At the DFT (r2SCAN) level, ordered Sc0.5In0.5N (R-3m) shows a hole eff. mass (directional harmonic avg.) of 0.433 m_e.
According to vdW-DF-C09, MgO4Sn3 (I4mm) (remark: doubtful) has a hole eff. mass (directional harmonic avg.) of 2.263 m_e.
At the DFT (r2SCAN) level, Sn2SiGeO8 (Immm) shows a hole eff. mass (directional harmonic avg.) of 1.375 m_e, a G_Hill of 126.7 GPa, an E_Hill of 323.9 GPa, a maximum phonon frequency at Γ (simulation cell) of 834.8 cm-1 and a SnSiO4–SnGeO4 mixing energy (Cmmm endmembers as reference) of 3.119 meV atom⁻¹.
According to DFT (LDA), SnSi2Ge3 (Imm2) (remark: doubtful: the gap is so narrow that the bands may be inverted) has a hole eff. mass (directional harmonic avg.) of 0.086 m_e.
According to PBE+D3(BJ), K2NiF4-type rubidium tetrachlorocadmate has a hole eff. mass (directional harmonic avg.) of 0.773 m_e.
At the non-SCC DFTB+LJ (tight binding) level, a two-dimensional structure of 3R-moly disulfide (R3m) (2-layer stack) shows a hole eff. mass (directional harmonic avg.) of 0.670 m_e.
At the DFT (PBE) level, a two-dimensional structure of Hf2S6Sn shows a hole eff. mass (directional harmonic avg.) of 0.372 m_e.
At the DFT (PBE) level, ScAlO3 (R3c) shows a hole eff. mass (directional harmonic avg.) of 1.095 m_e, a G_Hill of 98.35 GPa, an E_Hill of 249.1 GPa, an elastic modulus C11 of 363.3 GPa, an elastic modulus C12 of 163.8 GPa and an elastic modulus C13 of 89.30 GPa. In experiments on ScAlO3 (perovskite, Pnma), the shear modulus is 140 GPa (isotropic aggregate).
According to WC, AlGaIn2P4 (P-42m) has a hole eff. mass (directional harmonic avg.) of 0.207 m_e.
According to DFT (PBE), CsFLaN (R3m) (remark: doubtful) has a hole eff. mass (directional harmonic avg.) of 2.722 m_e.
According to DFT (r2SCAN), AlIn3N6Sc2 (P2/m) (remark: doubtful) has a hole eff. mass (directional harmonic avg.) of 0.614 m_e.
At the r2SCAN+D3(BJ) level, a two-dimensional structure of In6SSe5 (Cm) (2-layer stack) shows a hole eff. mass (directional harmonic avg.) of 3.675 m_e.
According to DFT (PBEsol), AlAs3GaIn (C2221) has a hole eff. mass (directional harmonic avg.) of 0.092 m_e, a G_Hill of 35.14 GPa, an E_Hill of 89.39 GPa, a maximum phonon frequency at Γ (simulation cell) of 342.2 cm-1 and an InGa2As3–InAl2As3 mixing energy (I-4m2 endmembers as reference) of 2.166 meV atom⁻¹.
According to DFT (LDA), a sheet of 1T-HfS2 (P-3m1) (3 layers) has a hole eff. mass (directional harmonic avg.) of 0.244 m_e.
At the DFT (LDA) level, O7SSi2Zr2 (Cm) shows a hole eff. mass (directional harmonic avg.) of 1.482 m_e.
At the DFT (r2SCAN) level, Br4Cl5Cs3P2 (P1) shows a hole eff. mass (directional harmonic avg.) of 1.094 m_e and a Cs3P2Cl9–Cs3P2Br9 mixing energy (P-3m1 endmembers as reference) of 2.384 meV atom⁻¹.